Simulation summary

We ran r2SCAN+D3(BJ)-ATM on the (001) face of BiLaO4 (#15) (6.2 Å thick layer) and found that its ionization potential is 5.66 eV. We ran HSE06+D3(BJ) on an atomically thin sheet of MoTaS2Se2 (#26) (1 ML) and found that its mean density of states in a window of roughly ±0.2 eV centred on EF is 0.299 states/eV per atom. We ran BLYP on AlNb2Sb3 (#115) and found that its mean density of states in a window of roughly ±0.4 eV centred on EF is 0.298 states/eV per atom. We ran r2SCAN on Y5ScP2As3Sb (Cm) and found that its transverse elastic wave velocity in the polycrystal is 3.260 km s⁻¹ and its Debye temperature from elastic wave velocities is 370.8 K. When an Ir_Rh center (13-fold site) in Rh3Sc2Y (#123) (1 in every 12 substituted) is calculated with HSEsol, the mean density of states in a window of roughly ±0.4 eV centred on EF is 0.285 states/eV per atom. When a Ti_Ni center in trirutile-type Ta2NiO6 (1 in every 4 substituted) is calculated with r2SCAN+rVV10, the calculated gap between the highest occupied and lowest unoccupied levels is 0.000 eV. We ran AM05 on a Hf_La center in Ta2LaN4 (#63) (1 in every 6 substituted) and found that its mean density of states in a window of roughly ±0.4 eV centred on EF is 0.189 states/eV per atom. When Cd substituting for Al in B2 CoAl (Pm-3m) (1 in 16) is calculated with HSE06, the mean density of states in a window of roughly ±0.4 eV centred on EF is 0.161 states/eV per atom. When InCo2Y (#51) is calculated with PBEsol+DMFT, the largest lasting magnetic moment of any d shell in the paramagnetic regime is 0.722 μ_B, the largest instantaneous d-shell moment m_inst is 1.564 μ_B and the quasiparticle mass renormalisation is 1.983. We ran HSE06 on the (100) face of Si2CGe (#42) (12.2 Å thick layer) (remark: doubtful: it includes the strain energy of another functional's geometry) and found that its surface formation energy is 1.08 J m⁻². We ran r2SCAN+rVV10 on a P_Se center in In2AgMnSe4 (#121) (1 in every 16 substituted) and found that its mean density of states in a window of roughly ±0.4 eV centred on EF is 0.255 states/eV per atom, its spin polarization P close to the Fermi level is -31.10 %, its net magnetic moment of the simulation cell (spin only) is 18.85 μ_B and its maximum site-projected spin moment is 4.389 μ_B. We ran PBEsol on SnBa4S5 (#87) and found that its E_form is -1.77 eV per atom.